We ran HSE06 on barium strontium magnesium telluride (BaSr2MgTe4) (P-1, no. 2) and found that its theoretical density is 4.869 g/cm³, its average nearest-neighbour interatomic distance is 3.216 Å, its length of lattice vector a is 9.331 Å, its cell parameter along the b axis is 9.352 Å and its cell length c is 9.349 Å.